Ag3Co2F7 (P1) by r²SCAN+U → crystallographic density Dx 5.94 g/cm3, signed distance to the hull of all other phases (positive above) 27 meV atom⁻¹
sodium bismuth titanate (No. 146) by DFT-HSE06 → formation energy per atom -2.49 eV/atom
NiTcO3 (No. 148) by r²SCAN+rVV10 (remark: the magnetic order is undecided) → maximum local magnetic moment 1.54 Bohr magnetons, saturation magnetization 0.00 T, energy of the lowest non-ferromagnetic order relative to the ferromagnetic state -228.2 meV per magnetic atom
RbCuFeF7 (No. 107) by DFT-r2SCAN → crystallographic density Dx 3.55 g/cm3, energy of cohesion 3.87 eV/atom
CaHg2I2 (P-3m1) by DFT-r2SCAN → electronic contribution to the dielectric constant from r2SCAN 4.86
Li5NS (No. 194) by r²SCAN+rVV10 → volume per atom 11.2 A^3/atom
Y3Bi5Se12 (Cm) by LAK → computed offset of the lowest direct bandgap above the fundamental bandgap in the LAK meta-GGA 0.24 eV
InTeF7 (No. 4) by r²SCAN+rVV10 → volume per atom 15.2 A^3/atom
lithium magnesium nitride (No. 129) by r²SCAN+rVV10 → net spin moment 0.00 μB/atom
Ti5MnSb2 (I4/mcm) by DFT-r2SCAN → crystallographic density Dx 6.31 g/cm3, signed distance to the hull of all other phases (positive above) 1 meV atom⁻¹, energy of cohesion 4.41 eV/atom, density of states at the Fermi level 0.93 per eV per atom
MgZr2Be2 (P4/mbm) by DFT-PBE → formation energy per atom -0.06 eV/atom
LaCuS2 (No. 14), (11-1) facet, against: water by DFT-r2SCAN → IE (semilocal DFT) 4.97 eV, semilocal EA 3.40 eV
Cr2WO6 (No. 162) by a learned potential, quasi-harmonic to first order, on a structure that the potential relaxed and DFT didn't → direction-averaged linear CTE at room temperature (MLIP) 4.0 10⁻⁶/K, mean αL (ML potential, 300–1000 K) 5.4 10⁻⁶/K, mean Grüneisen constant at room temperature using a machine-learned force field 1.04, αV KT (300 K, ML potential) 3.09 MPa/K, lattice thermal expansion coefficient (1/a)(da/dT) at room temperature with an ML potential 3.4 10⁻⁶/K, linear thermal expansivity parallel to b at room temperature (machine-learned force field) 3.4 10⁻⁶/K
CaMn2Sb2 (I4/mmm) by r²SCAN+rVV10 → volume per atom 24.6 A^3/atom
GdCoO2 (No. 166) by DFT-PBE → formation energy per atom -2.13 eV/atom
MgCrP2O7 (No. 5) by r²SCAN+U (remark: the magnetic order is undecided) → maximum local magnetic moment 3.21 Bohr magnetons, saturation magnetization 0.00 T, energy of the lowest non-ferromagnetic order relative to the ferromagnetic state 0.0 meV per magnetic atom